Computed values

With r2SCAN with HSE06 band edges, we obtain for Nb(Zr) in Ca₂ZrTiSi₂O₁₀ [#2] (in the growth limit that most favours this defect) (remark: further charges may be stable) a formation energy at the VBM for charge state +1 of -3.93 eV and a formation energy at the VBM for charge state 0 of 0.34 eV.

Calculations on interstitial O in Sr2Zr3O8 [C2/m] (in the growth that favours it most) with r2SCAN with HSE06 band edges (remark: further charges may be stable) yield a formation energy at the VBM for charge state +3 of -0.57 eV, a formation energy at the VBM for charge state +2 of -0.12 eV and a formation energy at the VBM for charge state +1 of 0.70 eV.

With r2SCAN with HSE06 band edges, we obtain for Nb(Zr) in Ba₂PtZrO₆ [#225] (in the growth limit that most favours this defect) (remark: further charges may be stable) a formation energy at the VBM for charge state +1 of -1.14 eV and a formation energy at the VBM for charge state 0 of 1.23 eV.

With r2SCAN with HSE06 band edges, we obtain for Cl(O) in rutile SnO₂ [#136] (in the growth limit that most favours this defect) (remark: further charges may be stable) a formation energy at the VBM for charge state +1 of -0.10 eV.

Calculations on Co(Ta) in M-YTaO₄ (in the growth limit that most favours this defect) with r2SCAN with HSE06 band edges yield a formation energy at the VBM for charge state +2 of 0.44 eV.

With r2SCAN with HSE06 band edges, we obtain for Cl(O) in tetragonal GeO₂ (in the growth limit that most favours this defect) (remark: further charges may be stable) a formation energy at the VBM for charge state +1 of 0.98 eV.

With r2SCAN with HSE06 band edges, we obtain for F(O) in 2H-BaNiO₃ [#194] (in the growth limit that most favours this defect) (remark: further charges may be stable) a formation energy at the VBM for charge state +1 of -0.88 eV and a formation energy at the VBM for charge state 0 of 0.96 eV.

Calculations on Wᵢ in La₆WO₁₂ [#148] (in the growth limit that most favours this defect) with r2SCAN with HSE06 band edges (remark: further charges may be stable) yield a formation energy at the VBM for charge state 0 of 4.73 eV.

With r2SCAN with HSE06 band edges, we obtain for Nb on Zr's site in orthorhombic-I ZrO2 [Pbca] (in the growth that favours it most) a formation energy at the VBM for charge state +1 of -3.52 eV, a formation energy at the VBM for charge state 0 of 0.54 eV and a formation energy at the VBM for charge state -1 of 4.99 eV.

With r2SCAN with HSE06 band edges, we obtain for interstitial Ba in BaSr2O3 [Immm] (in the growth that favours it most) a formation energy at the VBM for charge state +2 of -0.79 eV.

With r2SCAN with HSE06 band edges, we obtain for W(Bi) in Sr₂Bi₂O₇ [#74] (4d (0.25, 0.25, 0.75), μ_i fixed by equilibrium with the decomposition products) (remark: further charges may be stable) a formation energy at the VBM for charge state +1 of -1.28 eV and a formation energy at the VBM for charge state 0 of 0.38 eV.

With r2SCAN with HSE06 band edges, we obtain for Mn(Sc) in SrSc₂(SeO₃)₄ [#2] (1e site at (0.5, 0.5, 0), most favorable growth conditions for the defect) (remark: further charges may be stable) a formation energy at the VBM for charge state +4 of -0.88 eV and a formation energy at the VBM for charge state 0 of 0.17 eV.

Calculations on Mo(Te) in β-TeO₃ (Δμ from equilibrium with the host's decomposition products) with r2SCAN with HSE06 band edges yield a formation energy at the VBM for charge state 0 of 0.43 eV.

With r2SCAN with HSE06 band edges, we obtain for Oᵢ in tetragonal zircon BiVO₄ (in the growth limit that most favours this defect) a formation energy at the VBM for charge state -1 of 4.64 eV.

With r2SCAN with HSE06 band edges, we obtain for N(O) in Y₂Hf₂O₅Se₂ [#139] (Wyckoff position 8g (0, 0.5, 0.1), chemical potential limit giving the lowest defect formation energy) (remark: further charges may be stable) a formation energy at the VBM for charge state 0 of 1.50 eV and a formation energy at the VBM for charge state -1 of 1.77 eV.

Calculations on F(O) in GeNb₂O₆ [#9] (4a site (0.06, 0.08, 0.29), most favorable growth conditions for the defect) with r2SCAN with HSE06 band edges (remark: further charges may be stable) yield a formation energy at the VBM for charge state +1 of -1.30 eV and a formation energy at the VBM for charge state 0 of 1.03 eV.